Within PET-OMat-S (machine-learned potential), SnGeC2Si8 (Cm) is found to have a bulk modulus of 89 GPa.

Within GGA-PBE, CaV2As2 (P-3m1) is found to have a bulk modulus of 84 GPa.

Within PET-MAD-S 1.6+D3(BJ) (machine-learned potential), BiSbSeSTe (P2/m) is found to have a bulk modulus of 34 GPa.

Within GGA-PBEsol, HfWN2 (P-6m2) is found to have a bulk modulus of 320 GPa.

LaZn3PbSi (P63/mmc) was studied in PET-OMat-S (machine-learned potential), where its bulk modulus equals 58 GPa.

Within PET-OMat-S (machine-learned potential), ZrTiInC (P-6m2) is found to have a bulk modulus of 112 GPa. In experiments on ZrTiInC (P63/mmc), the bulk modulus is 131 GPa (anvil cell compression).

Al3InSb2As2 (Cmm2) was studied in PBE+D3, where its bulk modulus equals 57 GPa.

Within PET-OMAD-S (machine-learned potential), InGa2Al2PAs4 (Cm) is found to have a bulk modulus of 65 GPa.

Within GGA-PBEsol, Cd4TeSe2S (P-42m) is found to have a bulk modulus of 52 GPa.

Within GGA-PBEsol, half-Heusler VFeSb is found to have a bulk modulus of 179 GPa.

Within GFN1-xTB (tight binding), Ge3Sn3Si2 (Cm) is found to have a bulk modulus of 66 GPa.

Ba2SrZr2SnO9 (Cmmm) was studied in GGA-PBE, where its bulk modulus equals 147 GPa.